Calculated properties

Ru(CO)* on Ru(10-11) by rev-vdW-DF2 -> shortest bond from adsorbate Ru to surface Ru 2.49 Å, shortest adsorbate-to-substrate C–Ru bond distance 1.98 Å, Ru-C bond length of the adsorbed species 2.11 Å, Ru-O bond length of the adsorbed species 2.21 Å, C-O bond length of the adsorbed species 1.24 Å